gaseous SbH2(tBu)⁻, doublet, anion of: (tert-butyl)dihydridoantimony
functional: ωB97X-D3(BJ)
remark: the ion is at best metastable
shortest centre–ligand Sb–H bond distance: 1.730 angstrom
maximum Sb–H distance (central atom to ligand): 1.812 angstrom
center-to-ligand Sb-C separation: 2.414 angstrom
min ∠C-Sb-H: 82 deg
maximum C-Sb-H angle: 139 deg
θ_H-Sb-H: 85 deg